Q: What does r2SCAN meta-GGA give for CsAlSiO4 in #216?
A: The density ρ is 3.57 g/cm³, the E_compound − E_competing phases is 48 meV per atom and the atomization energy per atom is 5.89 eV/atom.

Q: What does r2SCAN give for GaSe, doped with 10^19 cm⁻³ Cd and 10^16 cm⁻³ O, grown at 900 °C with anion share 1?
A: The log10 p (cm^-3) is 18.30, the acceptor level measured from the valence-band edge is 0.124 eV, the log₁₀ of the solubility C_sol in cm⁻³ is 18.03 and the supersaturation expressed as a chemical potential difference is 0.390 eV.

Q: What does r2SCAN meta-GGA give for AlTaO4 in C2/m?
A: The density ρ is 6.41 g/cm³, the E_compound − E_competing phases is 7 meV per atom and the atomization energy per atom is 7.02 eV/atom.
When AlTaO4 (alumotantite, Pbcn) is measured, the density is 7.47 g/cm³.

Task: estimate the HSE (33% exact exchange) defect energies in mass action result for As-doped (10^17 cm⁻³) ZnSe alloyed with 33% ZnTe and grown at 800 °C with an anion share of 0.5.
Answer: log10 p (cm^-3) 14.37